DFT results

| Formula | Space group | Method | Result |
|---|---|---|---|
| Na3Sn | Pm-3m | DFT (r2SCAN) | volume per atom 28.7 Å³ per atom |
| F₉PRbSb | No. 160 | hybrid DFT (HSE06) | calculated VBM–CBM gap 7.31 eV |
| AsHgO₃ | No. 162 | DFT (r2SCAN) | effective mass of electrons 0.22 mₑ |
| InPS₄ | No. 82 | r2SCAN+rVV10, harmonic | min. optical phonon freq. at Γ (DFT-r2SCAN, neg. if imag.) 88 cm-1; r2SCAN frequency of the highest-lying Γ phonon before the LO-TO correction 550 cm-1; DFT (r2SCAN) frequency of the lowest-lying period-doubling lattice mode (imaginary taken as negative) 42 cm-1; r²SCAN minimum phonon frequency (negative if imaginary, otherwise set to 0) 0 cm-1; r²SCAN maximum phonon frequency ω_max 583 cm-1; average phonon frequency (r2SCAN) 255 cm-1 |
| zirconium silicon telluride (ZrSiTe) | No. 139 | r2SCAN+rVV10 | total magnetic moment per atom 0.00 μB/atom |
| RbScTe₄ | No. 125 | r2SCAN+rVV10 | total magnetic moment per atom 0.00 μB/atom |
| Br₃H₃PdRb₂ | No. 157 | DFT (r2SCAN) | volume per atom 25.2 Å³ per atom |
| Zn(BH4)2 | I4122 | the Bethe-Salpeter equation (on r2SCAN's bands) | first bright exciton's total oscillator strength 3.30 per nm³; singlet–triplet exchange splitting of the lowest exciton 399.5 meV; lowest bright exciton oscillator strength for optimally polarised light 9.9 per nm³; S_1 exciton binding energy (BSE) 1.624 eV; energy offset ΔE of the lowest optically bright exciton from the lowest singlet state 0.000 meV; offset above S_1 of the lowest singlet exciton that is not optically dark 0.000 meV |